Computed values

| Formula | Case | Method | Remark | Energy of the proposed path's top less that on the clean surface, both relative to the gas [eV] |
|---|---|---|---|---|
| decomposition of SiHCl3* to SiHCl2* + Cl* over silicon-terminated tetragonal MoSi2(112) with preadsorbed molybdenum (19.4 atoms/nm²) | 1.24 nm² of surface per periodic cell | RPBE//rev-vdW-DF2 | no saddle was found on the path; it binds differently on the clean surface; further bonds break past the saddle | -0.74 |
| the reaction Al(CH3)2Cl* → Al(CH3)2* + Cl* on Al/Ir-terminated IrAl(110) precovered with 2.9 PF3 per nm² | 1.02 nm² cell | r2SCAN+rVV10//rev-vdW-DF2 | the same calculation in rev-vdW-DF2 missed its lab check on clean surfaces' barriers; no saddle was found on the path; the clean surface's value is doubtful | 0.15 |